DFT results

Crystal, System, Theory, Remark, Result
a free-standing (101) film of 8 cation layers cut from polar orthorhombic (Pca21) HfO2, "polar axis c, with 1 × (F⁻ added on the positive face and H⁺ added on the negative face) per 36 Å² cell", one-shot HSE06 on r2SCAN+rVV10 orbitals and geometries, not checked against measurements; sensitive to the arrangement of H; the k-mesh can miss a band edge, ionization potential of the positively poled surface 7.69 eV; ionization energy of the negative polar surface 6.81 eV; χ (P⁺ surface) 2.26 eV; electron affinity of the negative polar surface 1.38 eV; theoretical band gap E_g (counting any surface states) 5.43 eV
polar o-phase (Pca21) ZrO2 (110) film with 8 layers of metal ions and vacuum on both sides, "polar c axis, 1 O adsorbed as peroxide per 37 Å² cell on each surface", HSE06 on r2SCAN+rVV10 geometries, this method missed its lab check; the k-mesh can miss a band edge, ionisation potential from the bulk valence band maximum averaged over the two faces 7.34 eV
"antipolar o-Hf0.5Zr0.5O2 (100) film (Pbca, freestanding, 6 cation layers thick)", "indexing cell: 10.0 × 5.2 × 5.1 Å, cation order: alternating Hf/Zr planes, biaxial strain: +3%, adsorbates: none", HSE06 on r2SCAN+rVV10 geometries, not checked against measurements; the k-mesh can miss a band edge, average ionization potential of the two surfaces 8.14 eV; EA (average of both surfaces) 3.14 eV; theoretical band gap E_g (counting any surface states) 4.99 eV